{"formula": "amorphous indium gallium zinc oxide with an atomic ratio of In:Ga:Zn = 2:3:1", "case": "O atom (neighbours Zn at 1.96 Å (which has 4 O), In at 2.06 Å (5 O), In at 2.10 Å (5 O); 2.63 Å from the defect) at an O vacancy (charge 0; the missing O was bonded to 2 Ga and 1 Zn; nearest metals Ga at 1.5 Å, Zn at 1.8 Å, In at 2.5 Å, Ga at 3.0 Å and Zn at 3.2 Å)", "xc": "r²SCAN ΔSCF", "remark": "not checked against measurements; a learned potential made the glass", "O 1s core-level shift (CLS) from the mean O binding energy in the pristine film [eV]": -1.01}
{"formula": "amorphous SiO2 surface with 4.1 OH groups per nm²", "case": "band of the bend of OH bonded to Si (the highest in wavenumber of 3 such; one mode per cell) at the reacting site before the step O-H* + O-Hf(OH)3* → (O)2Hf(OH)2* + H2O (earlier: HfCl4 binds at O-H and loses Cl as HCl, then H2O replaces the grafted group's Cl with OH, releasing HCl (three times)), A_cell = 1.5 nm²", "xc": "GGA-PBEsol", "remark": "not checked against measurements; one small patch, and a learned potential made the glass; rough, from few k-points", "IR intensity per cell summed over both in-plane directions [km/mol]": 39}
{"formula": "silicon nitride wet-etch step in which H2O cleaves the Si-N bond of the model cluster Si(NH2)3-NH2 in aqueous solution", "case": "+6 explicit H2O, pure H2O, associative", "xc": "ωB97M-V/C-PCM//B3LYP-D4", "remark": "this method missed its lab check; ωB97M-V's Si-N barriers are far below those from measured etch rates", "free energy of activation ΔG_act (25 °C, max. rise from reactants or any prior minimum) [kJ mol⁻¹]": 86.9, "per-bond log10 TST rate (rate in s⁻¹) in water alone at T = 25 °C": -2.4}
{"formula": "loss of one O atom from adsorbed MoO2Br2 to the Mo(110) surface, leaving MoOBr2* and O*, at a C2H5 precoverage of 3.6 per nm²", "case": "lateral cell area: 1.12 nm²", "xc": "harmonic transition-state theory on RPBE//rev-vdW-DF2", "remark": "the layer rearranges into a higher form than its reference, and a lower one may exist; may be too fast, as any rise to the separated fragments isn't counted", "log10 of the forward rate constant in s⁻¹ at 200 °C": 12.3, "log10 of the forward rate constant in s⁻¹ at 300 °C": 12.4, "log10 of the forward rate constant in s⁻¹ at 400 °C": 12.4, "log10 of the reactive sticking probability at 300 °C, assuming no blocking by the layer": 0.0}
{"formula": "beta-Ga2O3", "sg": "C2/m", "case": "Al on Ga's site next to a vacancy of O, on the Ga site with 6 O neighbours at a mean 2.00 Å and the O site with 3 Ga neighbours at a mean 1.87 Å, net spin 1 μB at charge +1 and 0 μB at charge 0, in a metastable form at charge +1", "xc": "HISS", "remark": "one charge is never the lowest (negative U); the pair isn't bound at some charges; such values missed their lab check", "energy released on relaxing charge state +1 from the equilibrium geometry of charge state 0 to its own [eV]": 1.44, "SHR in charge state +1, from the geometry of charge state 0": 47, "effective harmonic phonon energy of the q = +1 potential energy curve in the +1/0 configuration coordinate diagram [meV]": 26, "energy released on relaxing charge state 0 from the equilibrium geometry of charge state +1 to its own [eV]": 1.59, "SHR in charge state 0, from the geometry of charge state +1": 43, "effective harmonic phonon energy of the q = 0 potential energy curve in the +1/0 configuration coordinate diagram [meV]": 33}
{"formula": "migration of the S atom deeper into ScSi at its Sc-terminated (010) surface", "case": "cell axes ordered c < a < b, 1.7 S/nm², inward from its most stable site on the surface to its most stable site up to 2.15 Å deep", "xc": "r²SCAN+rVV10 on rescaled rev-vdW-DF2 geometries", "remark": "not checked against measurements; run without spin, though it may be magnetic; a whole plane shifted sideways, so it may depend on the slab's size; a lower route may have been missed; the saddle leads to a state with a displaced host atom", "zero-point-exclusive overall barrier height [eV]": 4.11}
{"formula": "MgF2(110) slab", "case": "ligand transfer F* + GaCl3 → Cl* + GaFCl2, which hands Cl to a top Mg atom (originally bonded to 5 F), A = 1.58 nm² per surface cell", "xc": "ωB97M-V//r²SCAN+rVV10", "remark": "not checked against measurements", "initial-state adsorption energy E_ads (negative values indicate binding) [eV]": -1.77}
{"formula": "hydroxylated (001) face of monoclinic-phase HfO2 bearing 7.6 bridging OH groups per square nanometer", "case": "surface Hf atom (bonded to 6 O, and to F of the adsorbate; 1.1 Å below the adsorbate-free surface's top heavy atom) beside intact adsorbed XeF2, adsorbed at an areal density of 0.95/nm²", "xc": "HSE06 ΔSCF on r²SCAN+rVV10 geometries", "remark": "its lab check passed, but had no case like this; its calibration, in a metal, may not carry over; at best metastable, as a reacted form is lower; less sure for a transition metal in a compound", "Hf 4f7/2 core-level binding energy (CLBE, from the surface's pre-adsorption vacuum level, aligned to one measured peak) [eV]": 21.44}
{"formula": "short-circuited CoSi2(110)/Hf0.5Zr0.5O2(001)/CoSi2(110) capacitor with a ferroelectric Pca2_1 film", "case": "monodomain ordered-alloy film 8 cation layers thick, fluorite-type CoSi2 strained into registry with it, atomically sharp interfaces, cubic fluorite taken as zero polarization", "xc": "PBEsol with a finer k-mesh on r²SCAN+rVV10 geometries", "remark": "the same calculation in r2SCAN+rVV10 missed its lab check; includes any change in the interface's bonding", "n-type Schottky barrier for P away from the electrode relative to P toward it [eV]": -0.41}
{"formula": "adsorbate-free Ge(100) with buckled Ge-Ge dimers in a p(2×2) arrangement", "case": "C atom (bonded to 3 H and Al; one of 2 alike) of intact adsorbed AlMe2(OiPr), adsorbed at an areal density of 0.78/nm²", "xc": "PBEsol ΔSCF on r²SCAN+rVV10 geometries", "remark": "its lab check passed, but had no case like this", "C 1s core-level binding energy (CLBE, from the surface's pre-adsorption vacuum level, aligned to one measured peak) [eV]": 288.03}
{"formula": "(0001) face of beta-Si3N4 carrying 6.0 NH2 sites and 6.0 NH sites per nm²", "case": "band of the twist of NH2 bonded to Hf and Si (mixed with the rock of NH2 bonded to Hf and Si; one mode per cell) at the reacting site after the step N-Hf(NH2)(NEtMe)2* + NH3 → N-Hf(NH2)2(NEtMe)* + HNEtMe (earlier: Hf(NEtMe)4 binds at N-H and loses NEtMe as HNEtMe, then NH3 replaces the grafted group's NEtMe with NH2, releasing HNEtMe), A_cell = 1.5 nm²", "xc": "rev-vdW-DF2", "remark": "such values missed their lab check in r2SCAN+rVV10; the product may have lower forms", "harmonic vibrational frequency [1/cm]": 895}
{"formula": "a regular Si-O bond near the interface of SiO2 on Si0.5Ge0.5(001) strained to Si", "case": "0.6 Å into the Si0.5Ge0.5 from interface 1, total charge 0, reaction: Si-O + NH3 → Si-NH2 + H-O", "xc": "r²SCAN", "remark": "one path at one site in one model; the bonds that change differ from those named; not checked against measurements", "EFS − EIS [eV]": 1.52}
{"formula": "amorphous In-Zn mixed oxide with a molar In-to-Zn ratio of 5:1", "case": "In atom (bonded to 5 O; 2.65 Å from the defect) at interstitial H (charge -1; as a hydroxyl; nearest metals Zn at 2.6 Å, In at 2.6 Å, In at 2.7 Å, In at 2.8 Å and In at 2.8 Å)", "xc": "HSE06 on r²SCAN geometries", "remark": "such values missed their lab check, which had only other elements; a learned potential made the glass; it may ionize in a larger cell; metals trap two of the electrons, and in HSE06 such forms are almost never as stable as charge +1; includes a lasting rearrangement of the glass", "indium-115 quadrupolar coupling C_Q [MHz]": 330}
{"formula": "CHCHCH* → CHCHC* + H* on the Al-terminated NiAl(100) surface", "xc": "RPBE//rev-vdW-DF2", "remark": "not checked against measurements", "reaction energy with each species adsorbed separately [eV]": 1.14}
{"formula": "pristine TiN(100) after an uptake of 1.4 Cl atoms nm⁻²", "case": "recoil ejection of TiCl from the surface, single trajectory, recoil energy 8.739 eV, whole TiCl group kicked along the outward surface normal, 5 Ti–N bonds to the surface, group's Ti atom 2.35 Å below the topmost atom, 0.71 nm² cell, 0 K", "xc": "r²SCAN molecular dynamics", "largest slab-atom displacement at the moment the ejected TiCl comes clear [Å]": 0.11}
{"formula": "CuCl(110) slab", "case": "ligand transfer Cl* + HI → I* + HCl, which hands I to a top Cu atom (originally bonded to 3 Cl), A = 1.60 nm² per surface cell", "xc": "ωB97M-V//r²SCAN+rVV10", "remark": "r2SCAN+rVV10 missed its lab check on barriers; a lower path may exist; the whole slab distorted, so it may not be the real surface", "activation energy from the adsorbed state [eV]": 0.45, "ETS relative to the separated reactants [eV]": 0.10, "reverse reaction barrier with the products still adsorbed [eV]": 0.03}
{"formula": "the aqueous oxidation of the Si-H bond of Si(SiH3)3-H (a cluster model of silicon) by peracetic acid", "case": "3 further explicit waters, etchant at 1 mol/L, one-step oxidation", "xc": "PBE0-D3(BJ)/SMD//B3LYP-D4", "remark": "this method missed its lab check", "ΔG‡ relative to separated reactants for Si-O bond formation, H-O bond formation, Si-H bond breaking, O-O bond breaking and H transfer, 25 °C [kJ mol⁻¹]": 125.2}
{"formula": "polar orthorhombic (Pca21) ZrO2 with Er on 6.25% of the cation sites and compensating vacancies on 1.56% of the O sites", "case": "clamped to the polar phase's (111) plane at -2% biaxial strain, in its own lowest orientation, one quasi-random Zr30Er2O63 cell", "xc": "r²SCAN+rVV10", "effective coordination number of erbium": 6.4, "average first-shell bond length of Er [Å]": 2.235, "effective coordination number of zirconium": 6.7, "average first-shell bond length of Zr [Å]": 2.131, "effective coordination number of oxygen": 3.4, "average first-shell bond length of O [Å]": 2.134}
{"formula": "clean (110) face of SnO2 in the tetragonal rutile structure", "case": "etch step *OH + *OH → *O + H2O(g) (H2O forming from OH and a neighbouring OH; once the site has reacted with 2 HF), 1.29 nm² slab model", "xc": "r²SCAN+rVV10", "remark": "sensitive to the slab's thickness; charges from the smooth valence density", "Bader charge of the reacting H atom at the transition state [e]": 0.63}
{"formula": "a shorted capacitor of polar (Pca21) ZrO2 (111) between Ru(0001) electrodes", "case": "6 cation planes thick, hcp Ru strained to fit the film, abrupt single-domain model, polarization counted from cubic fluorite, with 1 O removed for each outermost cation at its top interface, polarized away from the top interface", "xc": "RPBE on r²SCAN+rVV10 geometries", "remark": "the same calculation in HSE06 missed its lab check", "EC − EF at the interface that the polarisation points away from [eV]": 1.25, "electron barrier Φe at the interface with positive bound polarization charge [eV]": 1.59, "depth of the valence-band maximum below the electrode Fermi level (P away from the interface) [eV]": 2.65, "hole SBH at the interface on the head side of the polarization vector [eV]": 2.31}
{"formula": "formation of Mo(N(CH3)2)F4 and Al(N(CH3)2)2F from MoF5 and Al(N(CH3)2)3 via gas-phase ligand exchange", "xc": "PW6B95-D3(BJ)//ωB97X-D3(BJ)", "remark": "not checked against measurements; a lower saddle may exist", "transition-state enthalpy (298 K, doublet, step 2 of 2) relative to infinitely separated reactants [kJ mol⁻¹]": -191.0}
{"formula": "gas-phase dissociative electron attachment e⁻ + MgPhCl → MgPh⁻ + Cl", "xc": "PBE0-D3(BJ)//ωB97X-D3(BJ)", "remark": "not checked against measurements", "thermochemical reaction threshold ΔE(0 K) [eV]": 3.61}
{"formula": "palladium silicide (Pd2Si)", "sg": "P-62m, #189", "case": "vacancy-assisted Pt migration, Pd sublattice, paired with V_Pd, rich limits at the elemental references or the onset of spontaneous vacancy formation, other compounds not considered", "xc": "r²SCAN", "remark": "this method missed its lab check; diffusion in real samples may be far faster", "Pd-rich activation energy for diffusion via equilibrium vacancies [eV]": 2.55, "Si-rich activation energy for diffusion via equilibrium vacancies [eV]": 1.51}
{"formula": "zinc-blende GaAs", "sg": "F-43m", "case": "As on Ga's site next to Cu on Ga's site, in its lowest form at each charge", "xc": "HSE", "donor level (0/+1) above Ev [eV]": 0.05, "pressure coefficient of ε(+1/0) − EV [meV/GPa]": -5, "pressure derivative of the (+1/0) level depth below the conduction-band minimum [meV/GPa]": 122}